Task: estimate the DFT-r2SCAN result for Sc₂Pt₃AuSi₄ (scandium platinum gold silicide) in P4̄m2.
Answer: ΔHf -0.87 eV/atom

Q: What does DFT-r2SCAN give for intermetallic La₂PdPt₃Ga₂ in P3m1?
A: The orbital-resolved DOS at EF for La 5d (eV⁻¹ per La atom) is 0.49, the orbital-resolved DOS at EF for La 4f (eV⁻¹ per La atom) is 0.078, the orbital-resolved DOS at EF for Pd 4d (eV⁻¹ per Pd atom) is 0.14, the orbital-resolved DOS at EF for Pt 5d (eV⁻¹ per Pt atom) is 0.16, the orbital-resolved DOS at EF for Ga 4s (eV⁻¹ per Ga atom) is 0.049 and the orbital-resolved DOS at EF for Ga 4p (eV⁻¹ per Ga atom) is 0.53.